DFT results

[PBEsol ΔSCF on r²SCAN+rVV10 geometries] bare (110) face of RuAl, surface Ru atom (bonded to 6 Al and 4 Ru, and to N of the adsorbate; 0.3 Å above the adsorbate-free surface's top heavy atom; one of 2 alike) beside intact adsorbed Ti(NMe2)4, coverage 1.00 per nm² (remark: its lab check passed, but had no case like this): Ru 3d5/2 core-level shift with respect to the substrate line = 0.32 eV
[HSE06 (relaxed in HSE06)] O interstitial in an amorphous In-Ga mixed oxide (In:Ga = 2:1 by moles of metal), at a site where it rests at charge 0 as a peroxide ion, with O bonded to In at 2.26 Å, In at 2.35 Å, and O bonded to Ga at 1.93 Å, In at 2.21 Å, In at 2.40 Å, Fermi level at the conduction band minimum, against ½O2 (remark: a learned potential made the glass; not checked against measurements, and a related check on crystals missed; one site in one model; includes a lasting rearrangement of the glass): E_f (q = -2) = -1.20 eV